Computed values

When the strontium hafnium phosphide SrHfP₂ (R3̄m) is calculated with hybrid DFT (HSE06), the formation energy from the elements is -1.35 eV atom⁻¹. When Ta₄CN (C2/m) is calculated with DFT (r2SCAN), the ρ(300 K) is 16.6 μΩ-cm. When NiAs-type IrSb (202̄1) is calculated with DFT (r2SCAN), the γ_surf is 1.04 J m-2. When a (111)-oriented surface of scandium germanide Sc₃Ge₂ (P4/mbm) is calculated with DFT (r2SCAN), the work function is 3.98 eV. We ran r²SCAN+rVV10 on the palladium selenide Pd₇Se₄ (P2₁2₁2) and found that its bulk modulus K is 128 GPa. We ran DFT (PBEsol) on a (301)-oriented surface of Ca-Au-In compound Ca₃Au₃In (Pnma) and found that its work function is 3.24 eV. We ran DFT (r2SCAN) on the (10-1) surface of SrMg8Hg3Se12 (P1) and found that its γ_surf is 0.38 J m-2. We ran DFT (r2SCAN) on Cd2Ga2Se5 (P21) and found that its calculated Eg is 1.76 eV. When the potassium lead oxide K₂PbO₂ (P1̄) is calculated with hybrid DFT (HSE06), the calculated smallest valence-to-conduction band separation at the same k-point is 2.73 eV. We ran hybrid DFT (HSE06) on Zn₂SiS₄ (I4̄2m) and found that its calculated smallest valence-to-conduction band separation at the same k-point is 4.28 eV, its theoretical density is 3.23 g/cm³ and its E_hull (compound itself excluded from the hull) is 18 meV per atom. When NdZrIr (P4/nmm) is calculated with DFT (r2SCAN), the bulk modulus K is 103 GPa. When interstitial B in Hf4CO (P21/c) is calculated with DFT (r2SCAN), the single-atom boron binding energy in the host is 0.67 eV, the ΔV_rel(B_i) is 4.6 Å³ and the total magnetic moment of the cell with one extra B atom relative to the pristine cell is 0.00 Bohr magnetons.